Formula, Case, Functional, Density of states within about 0.2 eV of the Fermi energy [states/eV per atom]
CsCl-type OsAl(110), film thickness 8.5 Å, EV93, 0.867